## Mg5Ta3N8 (R-3m)
r²SCAN results
elongation of the equilibrium crystal habit: 1.01
flatness of the minimum-surface-energy crystal shape: 1
dominant facet family's share of the equilibrium crystal shape (ECS) area: 100 %
area-averaged γ of the equilibrium crystal shape (ECS): 1.28 J/m2
ΔE_f (5 nm particle): -1.174 eV/atom
degree of sphericity of the equilibrium crystal habit: 0.81

## Sr2TaN3 (C2/c, monoclinic)
r2SCAN+rVV10 results
elongation of the equilibrium crystal habit: 1.18
flatness of the minimum-surface-energy crystal shape: 1.201
dominant facet family's share of the equilibrium crystal shape (ECS) area: 37 %
area-averaged γ of the equilibrium crystal shape (ECS): 1.15 J/m2
ΔE_f (5 nm particle): -1.228 eV/atom
degree of sphericity of the equilibrium crystal habit: 0.87

## La2O (P4/mmm)
r²SCAN results
elongation of the equilibrium crystal habit: 1.11
flatness of the minimum-surface-energy crystal shape: 1
dominant facet family's share of the equilibrium crystal shape (ECS) area: 32 %
area-averaged γ of the equilibrium crystal shape (ECS): 0.778 J/m2
ΔE_f (5 nm particle): -1.863 eV/atom
degree of sphericity of the equilibrium crystal habit: 0.94

## CsK2BS3 (Pmmn, orthorhombic)
r2SCAN+rVV10 results
elongation of the equilibrium crystal habit: 1.187
flatness of the minimum-surface-energy crystal shape: 1.19
dominant facet family's share of the equilibrium crystal shape (ECS) area: 52 %
area-averaged γ of the equilibrium crystal shape (ECS): 0.27 J/m2
ΔE_f (5 nm particle): -1.136 eV/atom

## In5Te (Cm, monoclinic)
r2SCAN+rVV10 results
elongation of the equilibrium crystal habit: 1.08
flatness of the minimum-surface-energy crystal shape: 1.083
dominant facet family's share of the equilibrium crystal shape (ECS) area: 57 %
area-averaged γ of the equilibrium crystal shape (ECS): 0.38 J/m2
ΔE_f (5 nm particle): 0.010 eV/atom
degree of sphericity of the equilibrium crystal habit: 0.86

## trirutile Ta2VO6
r²SCAN results
elongation of the equilibrium crystal habit: 1.29
flatness of the minimum-surface-energy crystal shape: 1
dominant facet family's share of the equilibrium crystal shape (ECS) area: 48 %
area-averaged γ of the equilibrium crystal shape (ECS): 1.36 J/m2
ΔE_f (5 nm particle): -2.845 eV/atom
degree of sphericity of the equilibrium crystal habit: 0.92

## Lu2B4O9 (P-1)
r2SCAN+rVV10 results
elongation of the equilibrium crystal habit: 1.079
flatness of the minimum-surface-energy crystal shape: 1.22
dominant facet family's share of the equilibrium crystal shape (ECS) area: 23 %
area-averaged γ of the equilibrium crystal shape (ECS): 1.18 J/m2
ΔE_f (5 nm particle): -3.031 eV/atom
degree of sphericity of the equilibrium crystal habit: 0.90

## RuSi2 (Cmce, orthorhombic)
r2SCAN+rVV10 results
elongation of the equilibrium crystal habit: 1.05
flatness of the minimum-surface-energy crystal shape: 1.04
dominant facet family's share of the equilibrium crystal shape (ECS) area: 38 %
area-averaged γ of the equilibrium crystal shape (ECS): 2.007 J/m2
ΔE_f (5 nm particle): -0.344 eV/atom
degree of sphericity of the equilibrium crystal habit: 0.91